Computed values

Task: estimate the r2SCAN+rVV10 result for ZnSnO₂ (zinc tin oxide) (Imma).
Answer: hole mass (harmonic mean over directions) 0.806 m_e

Task: estimate the PBE result for an atomically thin sheet of ordered InCl₀.₅Br₀.₅.
Answer: hole mass (harmonic mean over directions) 0.448 m_e

Task: estimate the PBE+rVV10L result for KNaMgF4 (I4mm) (-3.6% biaxial strain in the (001) plane, other dimensions held) (remark: doubtful).
Answer: hole mass (harmonic mean over directions) 3.760 m_e

Q: What does PBEsol give for an atomically thin sheet of ordered Bi₂S₁.₅Te₁.₅ (in-plane uniaxial ε = +1%, ⊥ shortest lattice translation) (remark: doubtful)?
A: The hole mass (harmonic mean over directions) is 0.698 m_e.

Q: What does LDA give for YScInN₃ (yttrium scandium indium nitride) (P3m1) (+3.6% [112̄0]/[0001] shear strain) (remark: doubtful)?
A: The hole mass (harmonic mean over directions) is 0.498 m_e.

Task: estimate the PBEsol result for ZnN₂O₆ (Pa3̄) (+1.5% strain applied along the [111] axis).
Answer: hole mass (harmonic mean over directions) 3.441 m_e, energy relative to the unstrained cell 0.301 meV/atom and uniaxial stress, positive in tension 0.909 GPa

Task: estimate the PBE result for KLaTi₂O₆ (potassium lanthanum titanium oxide) (P4/mmm) (-3% biaxial strain parallel to (100)) (remark: doubtful).
Answer: hole mass (harmonic mean over directions) 1.123 m_e

Q: What does PBEsol give for RbAgO (rubidium silver oxide) (I4/mmm) (-1.5% equibiaxial strain in (100), other strain components zero) (remark: doubtful)?
A: The hole mass (harmonic mean over directions) is 3.438 m_e.

Q: What does r2SCAN+D4 give for In3GaSe4 (Pm) (-3.6% uniaxial strain along [100], other dimensions held)?
A: The hole mass (harmonic mean over directions) is 0.239 m_e.

Q: What does PBEsol give for cubic potassium hexabromostannate(IV) (-0.8% biaxial strain parallel to (001)) (remark: doubtful)?
A: The hole mass (harmonic mean over directions) is 0.992 m_e.

Q: What does LDA give for PbSi₄C₅ (R3m)?
A: The hole mass (harmonic mean over directions) is 0.614 m_e.

Q: What does PBEsol give for ordered Sc₀.₂₅In₀.₂₅Al₀.₅N (P3m1)?
A: The hole mass (harmonic mean over directions) is 0.581 m_e, the shear modulus (Hill average) is 63.21 GPa, the Young's modulus (Hill average) is 168.1 GPa, the elastic constant C11 is 265.5 GPa and the elastic constant C12 is 113.1 GPa.

Q: What does PBEsol give for tungstia (WO₃) (Cmcm) (-1% strain applied along the [100] axis) (remark: doubtful)?
A: The hole mass (harmonic mean over directions) is 1.622 m_e.

Task: estimate the WC result for AlBN₂ (R3m) (+2% biaxial strain parallel to (0001)).
Answer: hole mass (harmonic mean over directions) 0.636 m_e

Task: estimate the mBJ result for Rb₂CaH₄ (rubidium calcium hydride) (I4/mmm) (-2% biaxial strain parallel to (110)).
Answer: hole mass (harmonic mean over directions) 2.886 m_e

Q: What does PBEsol give for ordered ZnIn₀.₅Al₁.₅O₄ (R3̄m)?
A: The hole mass (harmonic mean over directions) is 1.746 m_e.

Task: estimate the PBE result for TaNbO₅ (tantalum niobium oxide) (Pm) (remark: doubtful).
Answer: hole mass (harmonic mean over directions) 2.266 m_e

Q: What does TASK give for Cd₂BeS₂Se (Imm2)?
A: The hole mass (harmonic mean over directions) is 0.439 m_e.

Task: estimate the r²SCAN result for In₅AlP₅As (P3m1) (+2.4% strain applied along the [11̄00] axis).
Answer: hole mass (harmonic mean over directions) 0.196 m_e, energy relative to the unstrained cell 4.260 meV/atom and uniaxial stress, positive in tension 2.267 GPa

Task: estimate the PW91 result for Zn₇S₄Se₃ (R3m).
Answer: hole mass (harmonic mean over directions) 0.369 m_e

Task: estimate the LAK result for scandium orthoniobate (ScNbO₄) (P4̄m2).
Answer: hole mass (harmonic mean over directions) 1.401 m_e

Q: What does r²SCAN give for ordered In₀.₂₅Ga₀.₂₅Al₀.₅N (P3m1)?
A: The hole mass (harmonic mean over directions) is 0.694 m_e.

Task: estimate the r²SCAN result for Sc3InN4 (R-3m).
Answer: hole mass (harmonic mean over directions) 0.410 m_e, shear modulus (Hill average) 138.8 GPa, Young's modulus (Hill average) 340.2 GPa, elastic constant C11 419.8 GPa and elastic constant C12 110.4 GPa

Task: estimate the PBE+D3(BJ) result for HfF2Br2 (Cmmm) (remark: doubtful).
Answer: hole mass (harmonic mean over directions) 1.317 m_e

Task: estimate the GLLB-SC result for PbCdSeTe (P3m1).
Answer: hole mass (harmonic mean over directions) 0.407 m_e

Q: What does PBE give for an atomically thin sheet of diarsenic tritelluride (As₂Te₃)?
A: The hole mass (harmonic mean over directions) is 0.323 m_e.

Task: estimate the PBEsol result for lead(II) zirconate (PbZrO₃) (Amm2) (uniaxial ε_[010] = +2%, ε⊥ = 0).
Answer: hole mass (harmonic mean over directions) 0.587 m_e

Q: What does PBE give for hafnium(IV) silicate (HfSiO₄) (Ima2) (uniaxial ε_[100] = +1%, ε⊥ = 0) (remark: doubtful)?
A: The hole mass (harmonic mean over directions) is 2.342 m_e.

Task: estimate the PBE result for Sr₂PbSnO₆ (strontium lead tin oxide) (I4/m) (remark: doubtful).
Answer: hole mass (harmonic mean over directions) 2.454 m_e

Task: estimate the GLLB-SC result for baddeleyite titanium(IV) oxide (remark: doubtful).
Answer: hole mass (harmonic mean over directions) 1.321 m_e
Measurements on TiO2 (anatase, I41/amd) find a hole mass of 0.8 m_e.

Task: estimate the PBEsol result for SrBiSbO6 (P312).
Answer: hole mass (harmonic mean over directions) 3.723 m_e

Task: estimate the r2SCAN+rVV10 result for MgZnSi2As4 (I-4).
Answer: hole mass (harmonic mean over directions) 0.222 m_e